DFT results

SrInAlO₄ [#91]; r²SCAN; theoretical density: 5.36 g/cc; energy relative to the most stable decomposition products: 261 meV per atom; cohesion energy: 5.26 eV/atom
In2Sn3Si2 [P1]; r²SCAN; theoretical density: 5.27 g/cc; energy relative to the most stable decomposition products: 74 meV per atom; cohesion energy: 3.34 eV/atom; N(EF): 0.16 per eV per atom
Ti2NiGe2 [Immm]; r²SCAN; theoretical density: 6.72 g/cc; energy relative to the most stable decomposition products: 151 meV per atom; cohesion energy: 4.92 eV/atom; N(EF): 0.93 per eV per atom
KSbO3 [R-3]; r2SCAN+rVV10; theoretical density: 4.57 g/cc; energy relative to the most stable decomposition products: 12 meV per atom; cohesion energy: 4.29 eV/atom
Ti6IrCu [I4/mmm]; r²SCAN; theoretical density: 7.10 g/cc; energy relative to the most stable decomposition products: 74 meV per atom; cohesion energy: 5.17 eV/atom; N(EF): 0.86 per eV per atom
KCo₃Ru₄O₁₂ [#2]; r²SCAN; theoretical density: 5.77 g/cc; energy relative to the most stable decomposition products: 148 meV per atom; cohesion energy: 4.86 eV/atom; N(EF): 0.23 per eV per atom
MoNSeO₇ [#14]; r2SCAN+rVV10; theoretical density: 3.55 g/cc; energy relative to the most stable decomposition products: 18 meV per atom; cohesion energy: 4.46 eV/atom
CrHfTiO7 [P-3]; r2SCAN+rVV10; theoretical density: 5.10 g/cc; energy relative to the most stable decomposition products: 29 meV per atom; cohesion energy: 6.35 eV/atom
CaZn11 [Pm-3m]; r²SCAN; theoretical density: 6.64 g/cc; energy relative to the most stable decomposition products: 39 meV per atom; cohesion energy: 1.68 eV/atom; N(EF): 0.29 per eV per atom
byströmite (MgSb₂O₆); r²SCAN; theoretical density: 5.99 g/cc; energy relative to the most stable decomposition products: -139 meV per atom; cohesion energy: 4.60 eV/atom [experimental value: density 5.7 g/cm³ (bystromite)]
K₃MnO₃ [#14]; r²SCAN; theoretical density: 2.92 g/cc; energy relative to the most stable decomposition products: -28 meV per atom; cohesion energy: 3.76 eV/atom
NbCO4 [P42/mnm]; r2SCAN+rVV10; theoretical density: 3.52 g/cc; energy relative to the most stable decomposition products: 72 meV per atom; cohesion energy: 6.47 eV/atom
K2VO(SeO4)2 [Cc]; r²SCAN; theoretical density: 3.64 g/cc; energy relative to the most stable decomposition products: 29 meV per atom; cohesion energy: 4.18 eV/atom
Ti5Mn4 [P-31m]; r²SCAN; theoretical density: 5.64 g/cc; energy relative to the most stable decomposition products: 10 meV per atom; cohesion energy: 4.14 eV/atom; N(EF): 1.12 per eV per atom
BaY₃InSi₂ [#26]; r²SCAN; theoretical density: 4.82 g/cc; energy relative to the most stable decomposition products: 33 meV per atom; cohesion energy: 4.44 eV/atom; N(EF): 0.52 per eV per atom
Fe4Ni2Pt [C2/m]; r²SCAN; theoretical density: 10.42 g/cc; energy relative to the most stable decomposition products: 86 meV per atom; cohesion energy: 4.90 eV/atom; N(EF): 0.70 per eV per atom
Cu₄MgO₃ [#25]; r²SCAN; theoretical density: 6.36 g/cc; energy relative to the most stable decomposition products: 51 meV per atom; cohesion energy: 4.30 eV/atom; N(EF): 0.11 per eV per atom
CaCu₃Os₄O₁₂ [#204]; r2SCAN+U; theoretical density: 9.36 g/cc; energy relative to the most stable decomposition products: 58 meV per atom; N(EF): 0.34 per eV per atom
YPtGe [#62]; r²SCAN; theoretical density: 10.19 g/cc; energy relative to the most stable decomposition products: -82 meV per atom; cohesion energy: 5.79 eV/atom; N(EF): 0.39 per eV per atom
HfNbSi₂ [#26]; r²SCAN; theoretical density: 8.44 g/cc; energy relative to the most stable decomposition products: 80 meV per atom; cohesion energy: 6.25 eV/atom; N(EF): 0.42 per eV per atom
HfGeAs2 [Cmc21]; r2SCAN+rVV10; theoretical density: 7.94 g/cc; energy relative to the most stable decomposition products: 300 meV per atom; cohesion energy: 4.58 eV/atom; N(EF): 0.18 per eV per atom
CoSnF₇ [#20]; r2SCAN+U+rVV10; theoretical density: 4.72 g/cc; energy relative to the most stable decomposition products: 20 meV per atom
Au₅Ge₂As₃ [#1]; r2SCAN+rVV10; theoretical density: 10.99 g/cc; energy relative to the most stable decomposition products: 44 meV per atom; cohesion energy: 3.66 eV/atom; N(EF): 0.11 per eV per atom
monoclinic wolframite-type CuWO4 [P2/c]; r2SCAN+U+rVV10; theoretical density: 8.00 g/cc; energy relative to the most stable decomposition products: 8 meV per atom [experimental value: CuWO4 (P-1): density 7.5 g/cm³ (298 K)]
PtVSbS₆ [#10]; r2SCAN+rVV10; theoretical density: 5.04 g/cc; energy relative to the most stable decomposition products: 15 meV per atom; cohesion energy: 4.17 eV/atom
VSbO₃ [#62]; r2SCAN+U; theoretical density: 6.21 g/cc; energy relative to the most stable decomposition products: 174 meV per atom
YNb₃C₃ [#1]; PBEsol; theoretical density: 7.05 g/cc; N(EF): 0.30 per eV per atom
CrGa₄Ge [#140]; r²SCAN; theoretical density: 6.42 g/cc; energy relative to the most stable decomposition products: 152 meV per atom; cohesion energy: 3.06 eV/atom; N(EF): 0.50 per eV per atom
BaLaMnF₇ [#107]; r2SCAN+U; theoretical density: 5.08 g/cc; energy relative to the most stable decomposition products: 273 meV per atom
Al₉P [#123]; r²SCAN; theoretical density: 2.86 g/cc; energy relative to the most stable decomposition products: 245 meV per atom; cohesion energy: 3.48 eV/atom; N(EF): 0.34 per eV per atom
MgCoSb₆ [#2]; r2SCAN+rVV10; theoretical density: 6.42 g/cc; energy relative to the most stable decomposition products: 90 meV per atom; cohesion energy: 3.04 eV/atom; N(EF): 0.12 per eV per atom
BaSr₂Mn₄Cd₂As₄ [#139]; r²SCAN; theoretical density: 5.49 g/cc; energy relative to the most stable decomposition products: 58 meV per atom; cohesion energy: 3.26 eV/atom; N(EF): 0.33 per eV per atom